Simulation summary

According to r2SCAN+rVV10, the band of the antisymmetric Hf-N stretch of N bonded to two C and Hf (mixed with the rock of CH3 bonded to N; one mode per cell) at the reacting site after the step N-H* + Hf(NMe2)4 → N-Hf(NMe2)3* + HNMe2 on AlN(10-10), with one NH2 on each top Al and one H on each top N (0.9 nm² cell) (remark: the product may have lower forms) has a mean length of the stretching bonds of 2.083 Å.
At the rev-vdW-DF2 level, the band of the Si-O stretch of OH bonded to Si (mixed with the motion of the slab's own bonds; the lower in wavenumber of 2 such; one mode per cell) at the reacting site after the step O-H* + Hf(MeCp)2Me(OMe) → O-Hf(MeCp)2(OMe)* + CH4 on hydroxylated (101) face of α-cristobalite SiO2 with 4.9 OH nm⁻² present as single silanols (1.6 nm² cell) (remark: the product may have lower forms) shows a mean length of the stretching bonds of 1.635 Å.
At the rev-vdW-DF2 level, the band of the Si-H stretch of SiH bonded to Cl and two Si (one mode per cell) at the reacting site before the step Cl* + H* → HCl(g) (with one atom from each of two neighbouring top atoms that aren't dimerised (SiH-Cl and SiH-H); each site atom also has an outer H) on otherwise H-terminated Si(001)-2×1 (2.4 nm² cell) shows a mean length of the stretching bonds of 1.503 Å.
At the rev-vdW-DF2 level, the band of the Al-O stretch of OH bonded to two Al and Hf (mixed with the motion of the slab's own bonds; skeletal bend at Al bonded to six O; one mode per cell) at the reacting site before the step O-HfCl3* + H2O → O-HfCl2(OH)* + HCl (earlier: HfCl4 binds at O-H and loses Cl as HCl) on hydroxylated α-Al2O3(0001) with a bridging OH density of 15.3 nm⁻² (1.4 nm² cell) shows a mean length of the stretching bonds of 1.870 Å.
According to PBEsol, the band of the Ge-H stretch of GeH bonded to Ge and two Si (mixed with the Ge-H stretch of GeH bonded to two Ge and Si; 2 modes per cell) on Si0.5Ge0.5(100), with OH on each dimer's Si and H on its Ge, on alternate sides of the row (1.2 nm² cell) (remark: one random arrangement of the alloy) has a mean length of the stretching bonds of 1.552 Å.
According to PBEsol, the band of the N-H stretch of hydrogen-bonded NH2 bonded to two Si (the higher in wavenumber of 2 such; one mode per cell) at the reacting site before the step N-MoF5* + N2H4 → N-MoF4(NHNH2)* + HF (earlier: MoF6 binds at N-H and loses F as HF; one surface proton had also moved) on β-Si3N4(0001) with 6.0 NH2/nm² and 6.0 NH/nm² (1.5 nm² cell) has a mean length of the stretching bonds of 1.068 Å.
At the PBEsol level, the band of the symmetric N-C stretch of CH3 bonded to N (mixed with the rock of CH3 bonded to N; one mode per cell) at the reacting site after the step O-H* + SiMe2(NMe2)2 → O-SiMe2(NMe2)* + HNMe2 on hydroxyl-terminated monoclinic HfO2(-111) with 2.3 terminal and 2.3 bridged OH per nm² (1.3 nm² cell) (remark: the product may have lower forms) shows a mean length of the stretching bonds of 1.480 Å.
According to PBEsol, the band of the Ge-O stretch of O bonded to Ge and Si (mixed with the Si-O stretch of O bonded to Ge and Si; one mode per cell) at the reacting site after the step O-H* + SiMe3(NMe2) → O-SiMe3* + HNMe2 on Ge(100)-(2×1), with one OH and one H on each dimer, and every OH on the same side of the row (1.3 nm² cell) (remark: the product may have lower forms) has a mean length of the stretching bonds of 1.804 Å.
At the rev-vdW-DF2 level, the band of the Si-C stretch of CH3 bonded to Si (mixed with the rock of CH3 bonded to Ru and Si; one mode per cell) at the reacting site before the step Cl* + SiMe3* → SiMe3Cl (earlier: SiMe3Cl dissociates at its bond to Cl) on bare Ru(0001) (1.0 nm² cell) shows a mean length of the stretching bonds of 1.900 Å.